Simulation summary

RPBE//r2SCAN+rVV10 run on otherwise hydrogen-covered GaN(0001) surface, reaction SiH3* + H* → SiH4(g) (recombinative desorption) at two neighbouring top atoms (Ga-SiH3 and Ga-H), H on three top atoms in four, 1.05 nm² cell (remark: r2SCAN+rVV10 missed its lab check on barriers; a higher saddle may lie on the way; the saddle covers only a later part of the step; the saddle covers only part of the step; the surface rearranged as it relaxed) finished: reverse activation barrier measured from the adsorbed final state = 0.34 eV
PBEsol on r2SCAN geometries run on vanadium interstitial in amorphous Si3N4, charge +2, Fermi level at mid-gap, mean over cells' lowest sites (remark: not checked against measurements; a learned potential made the glass; the guest binds to a flaw of the glass in some cells) finished: insertion energy relative to bulk V = 1.40 eV, formation energy with μ_V set to the energy of an isolated V atom = -4.58 eV
r2SCAN-D4//ωB97X-D3(BJ) run on gas-phase formation of TaCl2F3 and CH4 from Ta(CH3)Cl2F2 and HF by protonolysis (remark: the same calculation in ωB97M-V missed its lab check on activation energies) finished: activation enthalpy ΔH‡ at 298 K for the singlet pathway from isolated reactants = -7.2 kJ mol⁻¹
HSE06 run on a Ga dangling bond (backed by three N) with Mg in place of the Ga near the interface of SiO2 on the polar faces of Al0.25Ga0.75N, 0.6 Å into the Al0.25Ga0.75N from interface 1, the metal face, (0001), of Al0.25Ga0.75N against SiO2 (remark: one site in one model; a hybrid's energy for a metal is a doubtful reference; not checked against measurements) finished: passivation reaction energy (negative if exothermic) exchanging atoms with hcp Mg and α-Ga (Fermi level at mid-gap of Al0.25Ga0.75N) = -0.80 eV
rev-vdW-DF2 run on the reaction Rh(cyclo[CH2CH2CHCHCH2CHCHCH])(EtCp)* → Rh(EtCp)* + cyclo[CH2CH2CHCHCH2CHCHCH]* on Rh(100) (remark: this method puts whole depositions too far uphill; a bond is so stretched that an adsorbate may be little more than its pieces) finished: surface reaction energy ΔE, each adsorbate in its own cell = -0.46 eV
HSE06 run on 4H-SiC [P63mc], vanadium at the Si position complexed with F at the C position, 4H polytype, charge +1, spin 3/2, on the hexagonal site of C and the quasi-cubic site of Si, about C1 symmetry, nucleus: Si with 4 C at 1.87 to 1.89 Å, 5.31 Å from the atom with the most spin (remark: this charge is never the stable one; a state with opposed spins is lower; the ground state is unsure; the isotropic part lacks core polarization) finished: A_iso(²⁹Si) = -14.4 MHz, ²⁹Si anisotropic HFCC A_aniso (A∥ = A_iso + 2A_aniso) = -1.16 MHz
r2SCAN+rVV10 run on vacancy-compensated Tm-doped Pca2₁ ZrO2, Tm on 6.25% of cation sites and vacancies on 1.56% of O sites, stress-free, one quasi-random Zr30Tm2O63 cell, uniform polarization reversal through the tetragonal structure (remark: 4f levels left out) finished: average volume per cation in the transition-state structure = 34.17 Å^3, computed E_g (at the transition state) = 4.11 eV
r2SCAN run on amorphous InGaZnO_x (In/Ga/Zn molar ratio 2/3/1), O atom (bonded to 2 In and 1 Ga at 1.86 to 2.17 Å), defect-free, quenched sample 7 (remark: such values missed their lab check; a learned potential made the glass) finished: electric quadrupole coupling constant C_Q of the O-17 nucleus = 4.53 MHz, EFG tensor asymmetry = 0.69
PBEsol run on amorphous InGaZnO4 surface with 6.9 OH groups per nm², band of the O-H stretch of hydrogen-bonded OH bonded to two Zn (one mode per cell) at the reacting site before the step O-AlCl2* + H2O → O-AlCl(OH)* + HCl (earlier: AlCl3 monomer binds at O-H and loses Cl as HCl), 1.2 nm² cell (remark: such values missed their lab check in r2SCAN+rVV10; one small patch, and a learned potential made the glass) finished: harmonic wavenumber = 3429 cm⁻¹
r2SCAN+rVV10 run on polar orthorhombic (Pca21) ZrO2 with Ba on 6.25% of the cation sites and Ta on 12.5% of the cation sites, stress-free, one quasi-random Zr26Ta4Ba2O64 cell, single domain, axis 1 the long one and 3 along the polarization as counted from fluorite (remark: not checked against measurements) finished: piezoelectric stress constant e33 = -1.62 C/m2, piezoelectric stress constant e31 = -2.29 C/m2, piezoelectric stress constant e32 = -2.37 C/m2, piezoelectric stress constant e15 = -0.34 C/m2, piezoelectric stress constant e24 = 0.60 C/m2
r2SCAN+rVV10 run on polar orthorhombic (Pca21) ZrO2 with Er on 6.25% of the cation sites and compensating vacancies on 1.56% of the O sites, clamped to the polar phase's (111) plane at +2% biaxial strain, in its own lowest orientation, one quasi-random Zr30Er2O63 cell finished: crystal volume per cation-sublattice site = 34.96 Å^3, mean biaxial stress (tension positive) = 5.8 GPa
rev-vdW-DF2 run on Ni(Me-amd)2 adsorbed on Ni/Si-terminated NiSi(111) precovered with 1.3 Me-amd per nm², 1.54 nm² cell, Me-amd: N,N'-dimethylacetamidinate finished: shortest Ni–Si bond length between adsorbate and surface = 2.19 angstrom, shortest N–Si bond length between adsorbate and surface = 1.82 angstrom, longest nickel-nitrogen bond length in the adsorbate = 1.99 angstrom, longest carbon-nitrogen bond length in the adsorbate = 1.47 angstrom, longest C–C bond in the adsorbed species = 1.52 angstrom
r2SCAN+rVV10 run on BaTiO3–BaSnO3 perovskite superlattice with (001) orientation, 3 and 1 cation planes in turn, stress-free, space group Amm2 (remark: not checked against measurements) finished: O contribution to the valence band maximum = 0.99, CBM Ti fraction = 0.69, CBM Sn fraction = 0.15, CBM O fraction = 0.14
harmonic transition-state theory on r2SCAN+rVV10//rev-vdW-DF2 run on bond-breaking step CH3OH* → CH2OH* + H* on chlorine-precovered iridium (111), 7.8 Cl nm⁻², 1.03 nm² cell (remark: the same calculation in rev-vdW-DF2 missed its lab check on clean surfaces' barriers; the barrier may be too high, as the path starts above the reactants' lowest state; the layer rearranges into a higher form than its reference, and a lower one may exist; the search may have missed a lower arrangement of the layer) finished: common logarithm of the reaction probability per surface collision from the gas phase at 300 °C, layer blocking not included = -6.7
r2SCAN run on amorphous InGaZnO_x (In/Ga/Zn molar ratio 5/1/3), O atom (bonded to 3 In and 1 Zn; 2.48 Å from the defect) at interstitial H (charge +1; as a hydroxyl; nearest metals Zn at 2.6 Å, In at 2.6 Å, In at 2.7 Å, In at 2.7 Å and In at 2.8 Å) (remark: not checked against measurements; a learned potential made the glass; without the cell's charged background, about 0.2 eV higher per unit of positive charge; with the core hole its sign may differ) finished: initial-state O 1s core-level shift (CLS) from the mean O binding energy in the defect-free film = -0.05 eV, ΔE_B(O 1s, initial state) with respect to the same site in the defect-free cell = 0.03 eV
r2SCAN run on amorphous oxide of In and Zn in the atomic ratio 2:1, In atom (bonded to 6 O; 3.00 Å from the defect) at an O vacancy holding two H (charge +2; as one H on metal and a hydroxyl; the missing O was bonded to 4 In; nearest metals In at 1.9 Å, In at 2.0 Å, In at 2.4 Å, In at 2.6 Å and In at 3.3 Å) (remark: not checked against measurements; a learned potential made the glass; includes a lasting rearrangement of the glass; without the cell's charged background, about 0.2 eV higher per unit of positive charge; with the core hole its sign may differ) finished: initial-state In 1s core-level shift (CLS) from the mean In binding energy in the defect-free film = 0.25 eV, ΔE_B(In 1s, initial state) with respect to the same site in the defect-free cell = 0.03 eV
r2SCAN run on TiRu [Pm-3m], vacancy-mediated migration of Pd, on Ru's site, paired with a vacancy of Ru (remark: not checked against measurements) finished: E_b(solute–vacancy), with E_b > 0 for attraction = 0.23 eV
r2SCAN+rVV10 run on a 6-atom Fe cluster on Ti(0001), lowest form found, unreacted with the surface (remark: this method missed its lab check; a larger cell may hold a lower, longer shape; rests on an intact structure that is metastable against reacting with the surface; the slab's magnetism may be an artefact; its magnetic state differs between methods) finished: E_frag (3 + 3 atoms, fragments adsorbed) = 0.39 eV
transition-state theory on rev-vdW-DF2 run on lone chromium adatom on otherwise adsorbate-free β-Mo2N(001) (remark: the same calculation in r2SCAN+rVV10 missed its lab check on barriers) finished: single-path hopping rate in the most favorable direction at 25 °C = 4100 s⁻¹, single-path hopping rate in the most favorable direction at 100 °C = 240000 s⁻¹, single-path hopping rate in the most favorable direction at 250 °C = 2.4e+07 s⁻¹, single-path hopping rate in the most favorable direction at 400 °C = 3.2e+08 s⁻¹
ωB97X-D3(BJ) run on gas-phase abstraction Ti(N(CH3)2)2Cl2 + OH → Ti(CH3NCH2)(N(CH3)2)Cl2 + H2O finished: molar activation entropy from infinitely separated reactants along the doublet reaction path at 1 bar and 298 K = -161.4 J/(mol K), ZPE(TS) − ΣZPE(isolated reactants) for the doublet path = -1.3 kJ mol⁻¹
RPBE on r2SCAN geometries run on Bi_i in amorphous Ta75Si25, relaxed from the largest voids, mean over sites (remark: the same calculation in r2SCAN missed its lab check; a learned potential made the glass; some hops end in hardly any well; single hops understate the barrier to diffusion) finished: minimum migration energy for one hop = 2.00 eV, solution energy at the saddle point of the lowest-barrier hop, relative to bulk Bi = 4.92 eV
LDA run on vacancy-compensated Er-doped Pca2₁ HfO2, Er on 6.25% of cation sites and vacancies on 1.56% of O sites, (001) film at 0% biaxial strain, one quasi-random Hf30Er2O63 cell, lowest unconstrained path found for polarization reversal in 32 formula units (remark: not checked against measurements; the path passes a structure below both polar states) finished: barrier height for polarization switching = 33.8 meV per formula unit
r2SCAN run on sinoite (Si2N2O), F_O-Al_Si associate, charge 0, C1 symmetry, atom: the defect's F, with 1 Si and 1 Al as neighbours finished: largest eigenvalue of the on-site force-constant matrix (all other atoms held fixed) = 23.2 eV/Å², middle eigenvalue of the on-site force-constant matrix with all other atoms held fixed = 5.45 eV/Å², smallest eigenvalue of the on-site force-constant matrix with all other atoms held fixed = 3.36 eV/Å²
RPBE ΔSCF on r2SCAN+rVV10 geometries run on bare Mo(110) slab, C atom (bonded to 3 H and O; one of 3 alike) of intact adsorbed Si(nPr)(OMe)3, coverage 0.65 per nm² (remark: its lab check passed, but had no case like this; at best metastable, as a reacted form is lower) finished: C 1s core-level binding energy relative to E_F (calibrated against one experimental peak) = 286.66 eV